{"formula": "Pca2₁ ZrO2 with La on 12.5% and Nb on 12.5% of the cation sites", "case": "stress-free, one quasi-random Zr24La4Nb4O64 cell, uniform polarization reversal through the tetragonal structure", "xc": "HSE06 on r2SCAN+rVV10 geometries", "remark": "not checked against measurements; the polar phase is strongly distorted", "ferroelectric switching barrier [meV per formula unit]": 20.2}
{"formula": "amorphous organosilicate dielectric (SiCOH) averaging 0.67 methyl groups per silicon atom (simulated as Si27C18O45H54)", "case": "one HCl molecule, at one cell's bottleneck, centred 1.64 Å from the nearest atom of the undisturbed glass, closest contact H to O 1.78 Å, at the transition state", "xc": "r2SCAN+rVV10", "remark": "the glass is a bond-switching model; what the saddle joins is unconfirmed; one of the path's saddles is unconfirmed, so the barrier may be too low; a lower path may be missing; the top is approximate, as no saddle converged", "rigid-host harmonic ω_max of the guest [cm⁻¹]": 2530, "2nd highest harmonic frequency of the guest (host atoms fixed) [cm⁻¹]": 600, "3rd largest harmonic wavenumber of the guest species with the host immobilized [cm⁻¹]": 460, "harmonic vibrational frequency of the guest's 4th highest mode with the glass atoms frozen [cm⁻¹]": 150, "harmonic vibrational frequency of the guest's 5th highest mode with the glass atoms frozen [cm⁻¹]": 100}
{"formula": "a-In2O3", "case": "O atom (bonded to 4 In; 3.14 Å from the defect) at an O vacancy (charge 0; the missing O was bonded to 3 In; nearest metals In at 1.9 Å, In at 2.4 Å, In at 3.1 Å, In at 3.7 Å and In at 3.8 Å)", "xc": "DFT-r2SCAN", "remark": "not checked against measurements; a learned potential made the glass; the structure isn't a minimum in HSE06; it may ionize in a larger cell; includes a lasting rearrangement of the glass; with the core hole its sign may differ", "initial-state O 1s binding energy relative to the average for oxygen in the defect-free film [eV]": 0.23, "O 1s BE shift (initial state only, same atom, defective minus pristine) [eV]": 0.19}
{"formula": "amorphous indium-gallium oxide (1:5 In:Ga)", "case": "Ga atom (bonded to 4 O; 3.45 Å from the defect) at interstitial H (charge -1; as H on metal; nearest metals Ga at 1.6 Å, In at 2.5 Å, Ga at 3.0 Å, Ga at 3.2 Å and Ga at 3.5 Å)", "xc": "LAK on r2SCAN geometries", "remark": "such values missed their lab check; a learned potential made the glass; usually not the lowest form at this charge", "⁷¹Ga QCC (C_Q) [MHz]": -12.5}
{"formula": "Al2O3/4H-SiC(0001) interface", "case": "C atom (bonded to 3 Si at 1.87 to 1.90 Å and 1 Al at 1.99 Å; 3.0 Å from the defect's centre; 0.8 Å into the 4H-SiC from the interface at the C face (000-1) of 4H-SiC) at a C dangling bond (backed by three Si) (charge 0; spin moment 1 μB; 1.1 Å into the 4H-SiC from the interface at the C face (000-1) of 4H-SiC) in a stack", "xc": "HSE06 ΔSCF", "remark": "atoms' shifts narrowly missed their lab check; one small model of the interface; the mean of any spin-split line", "ΔBE(C 1s) vs. the interior average of defect-free 4H-SiC [eV]": 0.11}
{"formula": "the reaction CHOH* → COH* + H* on Si/Ti-terminated Ti5Si3(0001)", "xc": "r2SCAN+rVV10//rev-vdW-DF2", "remark": "not checked against measurements; run without spin, with rev-vdW-DF2's change with spin added; the program warned about an electronic state", "ΔE of reaction with adsorbates at infinite separation [eV]": -0.84}
{"formula": "Cl⁻ production by DEA to gas-phase SiCl3(O2CH) with SiCl2(O2CH) as the neutral fragment", "xc": "ωB97M-V//ωB97X-D3(BJ)", "remark": "not checked against measurements", "thermochemical threshold at 0 K [eV]": 1.25}
{"formula": "bare Cu(111) versus amorphous SiO2 with 4.1 OH per nm²", "case": "initial uptake of methoxo(methyl)bis(methylcyclopentadienyl)hafnium after the inhibitor acetic acid (100 Pa; a layer with a one-molecule gap in each cell wherever it stays), precursor at 10 Pa", "xc": "transition-state theory on r2SCAN+rVV10 (no better than guessing on published processes)", "remark": "this method missed its lab check on sticking probabilities; first steps on ideal surfaces, not a film's selectivity; one patch of a glass that a learned potential made; the reference surface relaxed to a lower form; the slab has a lower form; this approach missed its lab check on selectivity; uptake on Cu(111) is rough", "orders of magnitude by which uptake on Cu(111) is faster than on SiO2 at 150 °C": -6.5, "orders of magnitude by which uptake on Cu(111) is faster than on SiO2 at 250 °C": -5.5}